Compound; Symmetry; System; Functional; Remark; Result
4H-SiC; -; defect pair of a C interstitial and a C interstitial, N↑ − N↓ equivalent to 1 μB at q = +1 and 0 μB at q = 0; HISS; "from an extrapolated curve; such barriers missed their lab check, and real ones can be far lower"; ΔE_b for hole capture, q = 0 (classical, from potential energy curves along the configuration coordinate) 0.07 eV
β-Si3N4; #176; defect pair of a B atom occupying a Si lattice site and a C atom occupying a N lattice site, 3-coordinate N site, mean N–Si bond length 1.73 Å, spin-only moments 0 μB (charge 0) and 1 μB (charge -1); DD-r2SCAN; "from an extrapolated curve; such barriers missed their lab check, and real ones can be far lower"; classical thermal barrier for electron capture from the 1D configuration-coordinate model, starting charge state 0 0.17 eV
monoclinic ZrO2; -; Se atom occupying an O lattice site, 3-coordinate O site, mean O–Zr bond length 2.09 Å, spin-only moments 0 μB (charge +8) and 1 μB (charge +7); DFT (r2SCAN); "it has rearranged away from the named sites; one charge is never the lowest (negative U); an unsure charge correction; the host also self-traps holes; such barriers missed their lab check, and real ones can be far lower"; ΔE_b for hole capture, q = +7 (classical, from potential energy curves along the configuration coordinate) 0.46 eV
α-quartz SiO2; #154; defect pair of a vacancy on the Si sublattice and a H interstitial defect, N↑ − N↓ equivalent to 0 μB at q = -1 and 1 μB at q = -2; DD-r2SCAN; "a lower electronic state was found; one charge is never the lowest (negative U); one vibration describes it poorly; such barriers missed their lab check, and real ones can be far lower"; "classical thermal barrier for electron capture from the 1D configuration-coordinate model, starting charge state -1 0.06 eV; Marcus activation energy for electron capture by the defect in charge state -1 0.00 eV"
cubic Y2O3; Ia-3; Ni on Y's site, on the Y site with 6 O neighbours at a mean 2.28 Å, net spin 1 μB at charge -2 and 0 μB at charge -3, in a metastable form at charge -2; DFT (r2SCAN); "it has rearranged away from the named sites; such barriers missed their lab check, and real ones can be far lower"; "classical thermal barrier for electron capture from the 1D configuration-coordinate model, starting charge state -2 0.07 eV; Marcus activation energy for electron capture by the defect in charge state -2 0.06 eV"
rutile GeO2; #136; Y atom occupying a Ge lattice site, N↑ − N↓ equivalent to 2 μB at q = +1 and 1 μB at q = 0; DD-r2SCAN; "from an extrapolated curve; such barriers missed their lab check, and real ones can be far lower"; "classical thermal barrier for electron capture from the 1D configuration-coordinate model, starting charge state +1 1.20 eV; Marcus activation energy for electron capture by the defect in charge state +1 1.45 eV; ΔE_b for hole capture, q = 0 (classical, from potential energy curves along the configuration coordinate) 0.05 eV; ΔE_b for h⁺ capture (Marcus), initial charge state 0 0.06 eV"
wurtzite GaN; #186; defect pair of a Cd atom occupying a Ga lattice site and a vacancy on the Ga sublattice, N↑ − N↓ equivalent to 0 μB at q = 0 and 1 μB at q = -1, higher-lying local minimum at q = -1; DD-r2SCAN; "the same atoms are lower as another defect; a lower electronic state was found; such barriers missed their lab check, and real ones can be far lower"; "classical thermal barrier for electron capture from the 1D configuration-coordinate model, starting charge state 0 0.14 eV; Marcus activation energy for electron capture by the defect in charge state 0 0.11 eV; ΔE_b for h⁺ capture (Marcus), initial charge state -1 0.24 eV"
monoclinic HfO2; -; defect pair of a N atom occupying an O lattice site and a N atom occupying an O lattice site, on O bonded to 3 Hf at 2.08 Å on average and O bonded to 3 Hf at 2.08 Å on average, magnetization 1 μB per cell at charge +3 and 2 μB per cell at charge +2, not the lowest-energy form at charge +2; DFT (r2SCAN); "it has rearranged away from the named sites; the host also self-traps holes; from an extrapolated curve; such barriers missed their lab check, and real ones can be far lower"; ΔE_b for hole capture, q = +2 (classical, from potential energy curves along the configuration coordinate) 0.01 eV